Calculated properties

formula  system  method  remark  log10 of the rate constant from the adsorbed state in s⁻¹ at 250 °C
amorphous SiO2 surface with an OH density of 4.1 nm⁻²  reaction HCOOH → O2CH* + H* (by O-H scission, opening one of the surface's Si-O bonds), 10 Pa gas pressure, 1.45 nm² cell  transition-state theory on optB88-vdW//r2SCAN+rVV10  r2SCAN+rVV10 missed its lab check on sticking probabilities; a lower path may exist; one patch of a glass that a learned potential made; the slab has a lower form; with estimated vibrations  1.0